Calculated properties

Li2Ni31O32 (R-3m)
functional: r2SCAN
shear modulus: 94 GPa
Young's modulus: 245 GPa